DFT results

r2SCAN+rVV10 run on 2×1-reconstructed clean Si(001), reaction SiH3CH3(g) → SiH2CH3* + H* (dissociative adsorption; SiH2CH3 goes to the P atom and H to the Si atom) at the two atoms of one dimer (bare Si and bare P), lateral cell area of 2.36 nm² finished: product-state bond length of the newly formed Si–P bond = 2.28 Å, product-state bond length of the newly formed H–Si bond = 1.49 Å
r2SCAN+rVV10 run on clean (2×4)-reconstructed (001) surface of InP with mixed dimers, reaction SiH4(g) → SiH3* + H* (dissociative adsorption; SiH3 goes to the P atom and H to the In atom) at the two atoms of one dimer (bare In and bare P), lateral cell area of 2.77 nm² finished: product-state bond length of the newly formed Si–P bond = 2.23 Å, product-state bond length of the newly formed H–In bond = 1.73 Å